Simulation summary

## Al4As3Bi [P3m1]
PBEsol results
computed Eg: 0.00 eV

## Li8HfO6 [R-3], +3% biaxial strain in the (0001) plane
AM05 results
computed Eg: 5.30 eV

## antifluorite K2O, +1.6% uniaxial deformation along [111]
TPSS results
computed Eg: 2.23 eV

## SnSiO4 [Cmmm]
HSE06@PBE results
computed Eg: 3.66 eV

## NiCo2Si6 [Immm], 8 GPa
PBE results
computed Eg: 0.00 eV

## Pt4Ni4Ge3Sn5 [Pm]
PBE results
computed Eg: 0.00 eV

## CdZnO2 [P3m1], +2% biaxial strain in the (0001) plane
GW (G0W0@PBE) results
computed Eg: 0.60 eV

## ZnCd4MgS6 [P3m1], +1.2% biaxial strain parallel to (10-10)
GLLB-SC results
computed Eg: 2.62 eV